{"compound": "substitutional Si on an Al site with added H near the amorphous Al2O3/amorphous InGaZnO4 interface", "system": "0.9 Å deep in a-Al2O3, measured from interface 1", "method": "r2SCAN meta-GGA", "remark": "one site in one model; the passivant doesn't stay bonded at the defect; not checked against measurements", "binding energy (positive if bound) relative to interstitial H 5.2 Å into the amorphous Al2O3 (Fermi level at the VBM of amorphous InGaZnO4) [eV]": 0.41, "binding energy (positive if bound) relative to interstitial H 5.2 Å into the amorphous Al2O3 (Fermi level at the CBM of amorphous InGaZnO4) [eV]": 0.41}